Simulation summary

According to HSE, ordered Ga₀.₄Al₀.₆P₀.₂Sb₀.₆As₀.₂ in #5 has an energy of mixing from Ga2Al3PAs4 and Ga2Al3PSb4 in the Imm2 structure of 11.26 meV/atom.